First-principles data

thortveitite-type scandium pyrogermanate (No. 12), W_Sc center, 1 out of 8 by GGA-PBEsol => net μ_spin per cell 3 μB
silver aluminum telluride (No. 122), Fe_Al center, with 25% iron by GGA-PBEsol (remark: doubtful: the moment doesn't fit the electron count, so bands are partly filled on this k-mesh) => net μ_spin per cell 4.443 μB, highest spin moment of any atom 3.231 μB
BaNiO2 (No. 63), Ir_Ni center, with 12.5% iridium by vdW-DF => net μ_spin per cell 0.998 μB, highest spin moment of any atom 0.353 μB
CsRb2Ag3As2 (No. 166), neutral V_As center, calculated in a cell of 32 atoms by r²SCAN (remark: doubtful) => net μ_spin per cell 0.250 μB, highest spin moment of any atom 0.011 μB